Computed values

r²SCAN+rVV10//rev-vdW-DF2 predicts that SiHCl3 on iPr-amd-precovered Co/Si-terminated CoSi(100) (1.3 iPr-amd/nm²) (1.56 nm² cell, iPr-amd: N,N'-diisopropylacetamidinate) (remark: the same calculation in rev-vdW-DF2 missed its lab check on clean surfaces; a pose with a barely broken bond is lower; an adsorbed state may be short-lived; it may split as it lands; the slab's lower magnetic state isn't used; the clean surface's cell may differ in width; it binds differently on the clean surface) has a coverage-induced change in adsorption energy from the clean surface (positive if weaker) of 0.69 eV.

r²SCAN ΔSCF predicts that the complex formed by a vacant O site and Sc substituting for Hf in monoclinic hafnium dioxide (charge +1, on the O site with 3 Hf at 2.04 to 2.14 Å, atom: O with 2 Hf at 2.00 to 2.10 Å and 1 Sc at 2.14 Å, 2.1 Å from the defect) (remark: such values missed their lab check) has an O 1s BE shift referenced to the same crystallographic site in the pristine host of 0.20 eV, an O 1s binding energy minus its site-averaged value in the defect-free lattice of -0.04 eV, an initial-state contribution to the O 1s core-level shift relative to the same site in the perfect crystal of 0.29 eV and a screening contribution to the O 1s binding-energy shift with respect to the corresponding site in the pristine crystal of -0.09 eV.

HSE06 predicts that Er on Mo's site in 2H-MoTe2 in P63/mmc (remark: a charge may not be stable; not checked against measurements) has a minimum stable charge state of -3 e.

harmonic transition-state theory on RPBE//rev-vdW-DF2 gives the reaction Rh(CH2CHCH2)(CO)2* → Rh(CH2CHCH2)(CO)* + CO* on Si-terminated MnP-type RhSi(011) (axes b < a < c) precovered with 20.2 Rh per nm² (1.58 nm² cell) (remark: the surface itself rearranges; may be too fast, as any rise to the separated fragments isn't counted) a log10 of the reaction probability per incident gas molecule at 300 °C of 0.0.

r²SCAN-D4//ωB97X-D3(BJ) gives the gas-phase dissociative electron attachment e⁻ + Cr(CO)5(SMe2) → Cr(CO)5⁻ + Me2S (remark: not checked against measurements) a thermochemical threshold at 0 K of -0.93 eV.

LAK on r²SCAN geometries predicts that anatase TiO2 (I41/amd) doped with Sb on 6.25% of the Ti sites (1.8×10²¹ cm⁻³) (periodic array of neutral dopants, at the undoped r2SCAN lattice, no spin-orbit coupling) (remark: the same calculation in HSE06 missed its lab check) has an optical mass m_opt of the unperturbed host bands filled to the same electron concentration of 1.14 m_0 and an unscreened plasma frequency ħω_p (rigid-band model of the undoped host, same electron density) of 1.49 eV.

harmonic transition-state theory on r²SCAN+rVV10//rev-vdW-DF2 gives the reaction Rh(acac)(cod)* + O* → Rh(cyclo[CCH2CH2CHCHCH2CH2CH])(acac)* + OH* on Rh(211) (acac: acetylacetonate, cod: 1,5-cyclooctadiene) (remark: the same calculation in rev-vdW-DF2 missed its lab check on barriers; an adsorbate's ring lies on the surface, and has nearly left its metal; the slab's lower magnetic state isn't used) a log10(k_rev/s⁻¹) at 300 °C, per site at unit coverages of -3.2.

RPBE//rev-vdW-DF2 gives AlH(CH3) adsorbed on Al/Ni-terminated NiAl(110) precovered with 3.0 Me-amd per nm² (1.64 nm² cell, Me-amd: N,N'-dimethylacetamidinate) (remark: the same calculation in rev-vdW-DF2 missed its lab check on clean surfaces) an E_f relative to Al(s) and CH4(g) of 0.83 eV.

r²SCAN on r²SCAN+rVV10 geometries predicts that the reaction Si-H + CH3OH → Si-OCH3 + H2 of one molecule with one Si-H bond in a-Si:H (10% H, H12Si108 cell) (at one 1.5 Å bond picked for a low transition state, with the attacked Si bonded to H at 1.50, Si at 2.32, Si at 2.36 and Si at 2.37 Å, and the leaving H to 1 Si) (remark: not checked against measurements; a learned potential made the glass; other bonds change too; some cells of the glass have a lower form) has an E(pre-reaction complex) − E(empty glass) − E(free molecule) of 0.10 eV.

r²SCAN+rVV10 on r²SCAN geometries predicts that the recoil ejection of SiF from the surface of α-cristobalite SiO2(101) with 4.9 F per nm² (kick 50° from the outward normal at a random open azimuth to the group SiF as a whole, which has 3 Si-O bonds to the surface and whose Si lies 1.45 Å below the highest atom, 1.63 nm² cell at 0 K) (remark: not checked against measurements) has a ΔE for removal of neutral SiF to infinity (all atoms frozen) of 16.32 eV.

rev-vdW-DF2//r²SCAN+rVV10 gives the etch step (*N)2SiF2 + HF(g) + NH3(g) → (*N)SiF3 + *NH + NH3(g) (HF breaking the Si-N back bond, with NH3 as the proton's relay; once the site has reacted with 1 HF) on amorphous Si3N4 surface terminated with 4.3 NH2 and 4.3 NH per nm² (at the Si that starts bonded to F at 1.59, F at 1.61, N at 1.73 and N at 1.75 Å, whose 1.75 Å bond breaks, 1.16 nm² cell) (remark: r2SCAN+rVV10 missed its lab check on barriers; a lower path may exist; a proton is already shared or passed in the adsorbed state; its edge-sharing tetrahedra may be unusually reactive; one patch of a glass that a learned potential made; one site of one small amorphous model; the surface is metastable, as it has a lower form) a barrier height ΔE‡ above the adsorbed pre-reaction complex of 1.31 eV.

r2SCAN predicts that a Ga atom (bonded to 4 O; 3.77 Å from the defect) at an O vacancy with one H 2.6 Å away (charge -1; as H on metal; the missing O was bonded to 1 In and 2 Ga; the metals nearest to the vacant site are Ga at 1.4 Å, In at 1.9 Å, Ga at 2.1 Å, Zn at 3.1 Å and Ga at 3.4 Å) in amorphous phase of In-Ga-Zn-O with 1:4:1 cation stoichiometry (remark: such values missed their lab check; a learned potential made the glass; metals trap two of the electrons, and in HSE06 such forms are almost never as stable as charge +1; the sign means little, as η is near 1) has a ⁷¹Ga QCC (C_Q) of -19.0 MHz and an asymmetry parameter η of the electric field gradient tensor of 0.92.

RPBE+D4 predicts that diffusion of the interstitial H along the coincidence interface of Al3Sc(111) with two sheets of graphene (matched at 3:16 surface cells, rotated by 30°, graphene strained by 1.8% and 1.8%) (remark: the same calculation in r2SCAN missed its lab check; an idealized interface) has a migration barrier along [10-1] of 0.94 eV, a migration barrier along [-12-1] of 0.94 eV, a lowest activation energy for migration along the boundary minus that in the bulk of 0.74 eV and a migration barrier in the easiest direction minus the bulk's, plus the segregation energy of -0.35 eV.

DD-PBE0 on HSE06 geometries predicts that Mo substituting for Si in 3C-carborundum (3C polytype, charge +1, spin 1/2, about D2d symmetry, nucleus: Si with 4 C at 1.87 to 1.90 Å, 3.13 Å from the atom with the most spin, mean of 8 alike) (remark: the isotropic part lacks core polarization) has an A_iso(²⁹Si) of -38.5 MHz and a b(²⁹Si) (A∥ = a + 2b) of -2.79 MHz.

HSE06 on r²SCAN geometries predicts that an O atom (bonded to 3 In; 3.74 Å from the defect) at an O vacancy with one H 3.6 Å away (charge -1; as H on metal; the missing O was bonded to 2 In and 1 Ga; the metals nearest to the vacant site are Zn at 1.5 Å, In at 1.9 Å, Zn at 2.1 Å, Zn at 2.6 Å and Ga at 3.0 Å) in a-InGaZnO4 cooled at a rate of 270 × 10¹² K/s (remark: such values missed their lab check; a learned potential made the glass; metals trap two of the electrons, and in HSE06 such forms are almost never as stable as charge +1; includes a lasting rearrangement of the glass) has a ¹⁷O quadrupole coupling C_Q (eQV_zz/h) of 5.20 MHz.

r2SCAN predicts that Sb at the coincidence interface of Mo(110) with TiN(001) (substituting for Mo 3.2 Å from the interface plane, one solute atom per 0.84 nm², matched at 12:10 surface cells, rotated by 26.2°, TiN strained by -1.9% and -4.1%) (remark: not checked against measurements; an idealized interface, with no sites tried inside the TiN) has an E_seg relative to a substitutional site in bulk Mo (negative if bound) of -0.80 eV.